Calculated properties

PBEsol (partly with r²SCAN force constants) + T-matrix and Boltzmann transport predicts that substitutional Er on the Si site in 4H-silicon carbide in P6$_{3}$mc (4H, Si(k) site, charge state +1, 2 unpaired electrons, free-carrier scattering neglected, defect concentration 1 × 10²⁰ cm⁻³, directionally averaged) (remark: the same calculation in r2SCAN missed its lab check on dopants that give free carriers; the defect's scattering is probably a little low; leaves out scattering by the defect's spin or reorientation; rough, as its electronic state depends on the k-points; sensitive to a small gap between the defect's levels) has a lattice thermal conductivity κ$_{L}$ at 200 K of 148 W/(m K), a lattice thermal conductivity κ$_{L}$ at 400 K of 97.7 W/(m K) and a lattice thermal conductivity κ$_{L}$ at 600 K of 74.8 W/(m K).

r²SCAN + T-matrix and Boltzmann transport gives Ti at an interstitial site in aluminum nitride (orientation-averaged, defect charge +2, spin moment 2 μ$_{B}$, concentration 1·10²⁰ cm⁻³, neglecting scattering by free electrons and holes) (remark: this method missed its lab check on dopants that give free carriers; the defect's scattering is probably a little low; leaves out scattering by the defect's spin or reorientation) a lattice thermal conductivity κ$_{L}$ at 200 K of 231 W/(m K), a lattice thermal conductivity κ$_{L}$ at 400 K of 116 W/(m K) and a lattice thermal conductivity κ$_{L}$ at 600 K of 82.0 W/(m K).